DFT results

| Crystal | System | Method | Remark | Hf 4f7/2 BE (vs. E_vac of the adsorbate-free surface, one-point calibration to experiment) [eV] |
|---|---|---|---|---|
| surface-fluorinated (1̄11)-oriented monoclinic HfO₂ (fluorine areal density 18.3 nm⁻²) | surface Hf atom (bonded to 3 O and 4 F, and to N of the adsorbate; 2.2 Å below the adsorbate-free surface's top heavy atom) beside intact adsorbed N2H4, areal coverage of 0.76 per square nanometer | r²SCAN ΔSCF on r²SCAN+rVV10 geometries | its lab check passed, but had no case like this; the surface is metastable, as it has a lower form; its calibration, in a metal, may not carry over; a bond of the surface opens; less sure for a transition metal in a compound | 24.68 |